Crystal  System  Method  Remark  Result
pristine Ru(0001)  surface Ru atom (bonded to 9 Ru, and to 2 C of the adsorbate; level with the adsorbate-free surface's top heavy atom; one of 2 alike) beside the adsorbed product of the step Ru(EtCp)2 → C14H17Ru* + H* (Ru(EtCp)2 dissociates at a C-H bond of an ethyl's CH3), coverage = 0.99/nm2  RPBE ΔSCF on r2SCAN+rVV10 geometries  its lab check passed, but had no case like this; the product may have lower forms  core-level Ru 3d5/2 binding energy (from the Fermi level, calibrated to one measured line) 279.68 eV; core-level Ru 3d5/2 binding-energy shift (relative to the substrate's own line) -0.32 eV
clean RuAl(110)  surface Ru atom (bonded to 6 Al and 4 Ru, and to Cl of the adsorbate; 0.1 Å above the adsorbate-free surface's top heavy atom; one of 2 alike) beside intact adsorbed SiMe2Cl2, coverage = 1.00/nm2  RPBE ΔSCF on r2SCAN+rVV10 geometries  its lab check passed, but had no case like this; its calibration, in a metal, may not carry over; at best metastable, as a reacted form is lower  core-level Ru 3d5/2 binding energy (from the Fermi level, calibrated to one measured line) 278.69 eV